First-principles data

CsK2RhCl6 in Pmmn by r²SCAN+rVV10 → modulus of the potassium nuclear quadrupole coupling e²Qq/h 1.83 MHz, highest nuclear quadrupole resonance frequency of potassium 0.994 MHz, electric field gradient Vzz at Rh 0.49 ×10²¹ V/m², asymmetry parameter η of the Rh EFG tensor 0.92
Ti2GaAl2 in P4/m by DFT (r2SCAN) → modulus of the aluminum nuclear quadrupole coupling e²Qq/h 7.88 MHz, highest nuclear quadrupole resonance frequency of aluminum 2.21 MHz